Simulation summary

pristine molybdenum (110) substrate, P atom (bonded to 3 O and C) of intact adsorbed BuPO3H2, surface coverage 0.65 nm⁻²
functional: RPBE ΔSCF on r²SCAN+rVV10 geometries
remark: its lab check passed, but had no case like this
binding energy of the P 2p3/2 photoemission line (zero at the Fermi level, calibrated using one measured line): 134.21 eV

bare monoclinic ZrO2(-111), P atom (in Cl2P; bonded to 2 Cl, and to O of the surface) of reacted PCl3 (split into Cl2P (on O and Zr) and Cl (on Zr)), coverage 0.75 per nm²
functional: PBEsol ΔSCF on r²SCAN+rVV10 geometries
remark: its lab check passed, but had no case like this; other products may be lower
P 2p3/2 BE (vs. E_vac of the adsorbate-free surface, one-point calibration to experiment): 138.17 eV

amorphous Al2O3 with 7.2 OH groups/nm², P atom (bonded to 3 O and C) of intact adsorbed BuPO3H2, surface coverage 0.45 nm⁻²
functional: PBEsol ΔSCF on r²SCAN+rVV10 geometries
remark: its lab check passed, but had no case like this; one small patch, and a learned potential made the glass; the surface is metastable, as it has a lower form
P 2p3/2 BE (vs. E_vac of the adsorbate-free surface, one-point calibration to experiment): 138.89 eV

nitrided GeO2 on Ge(001), added P atom (bonded to 3 O at 1.60 to 1.64 Å; 5.1 Å into the amorphous GeO2 from the interface) at a Ge dangling bond (backed by three O) with P in place of the Ge (charge 0; 5.1 Å into the amorphous GeO2 from the interface) in a stack
functional: HSE06 ΔSCF
remark: atoms' shifts narrowly missed their lab check; one small model of the interface
P 2p3/2 BE (vs. Ge VBM, calibrated to one measured peak): 132.02 eV

clean InP(110) slab, surface P atom (bonded to 3 In, and to C of the adsorbate; 0.2 Å below the adsorbate-free surface's top heavy atom) beside intact adsorbed hexafluoroacetylacetone (enol), surface coverage 0.68 nm⁻²
functional: PBEsol ΔSCF on r²SCAN+rVV10 geometries
remark: its lab check passed, but had no case like this
P 2p3/2 BE (vs. E_vac of the adsorbate-free surface, one-point calibration to experiment): 134.25 eV
ΔBE(P 2p3/2) vs. the substrate peak: 0.75 eV

clean monoclinic HfO2(001) surface, P atom (bonded to 3 H, and to Hf of the surface) of intact adsorbed PH3, surface coverage 0.95 nm⁻²
functional: r²SCAN ΔSCF on r²SCAN+rVV10 geometries
remark: its lab check passed, but had no case like this; the surface is metastable, as it has a lower form
P 2p3/2 BE (vs. E_vac of the adsorbate-free surface, one-point calibration to experiment): 137.01 eV

bare W(110), P atom (bonded to 4 W of the surface) of reacted PCl3 (split into P (on W) and 3 × Cl (on W)), coverage 0.88 per nm²
functional: PBEsol ΔSCF on r²SCAN+rVV10 geometries
remark: its lab check passed, but had no case like this; other products may be lower
binding energy of the P 2p3/2 photoemission line (zero at the Fermi level, calibrated using one measured line): 128.38 eV